First-principles data

(11-20) GaBP2 surface (space group P3m1), 7.0 Å thick layer
functional: MS0
remark: doubtful: it includes the strain energy of another functional's geometry
surface energy σ: 0.49 J m⁻²

(11-20) La2SbSe surface (space group R-3m), 4.4 Å thick layer
functional: HSEsol
WF: 2.85 eV

Ti3Bi (space group C2), neutral Bi vacancy, 32-atom cell, Ti-rich
functional: r2SCAN+D3(BJ)-ATM
remark: doubtful: it includes the strain energy of another functional's geometry
defect formation enthalpy ΔHf: 2.20 eV

InAuZrTe3 (space group P-1)
functional: PBEsol
a: 4.046 Å
lattice parameter b: 8.711 Å
lattice constant c: 9.929 Å

Ni6TiSi4 (space group P-6m2)
functional: MACE-MPA-0 (machine-learned potential)
enthalpy of formation: -0.59 eV/atom

Mg3Zn3SeO5 (space group R32)
functional: PBEsol
remark: doubtful: the cell and its end members may not have kept one structure
mixing energy relative to MgZnO2 and MgZnSe2 in the P-6m2 structure: 153.9 meV atom⁻¹

(100) Mg3IrCu surface (space group Cmcm), 6.7 Å thick layer
functional: HSE06
calculated energy gap: 0.00 eV

Y4ZrN5 (space group I4/m)
functional: optB88-vdW
density of states within about 0.4 eV of the Fermi energy: 0.147 states/eV per atom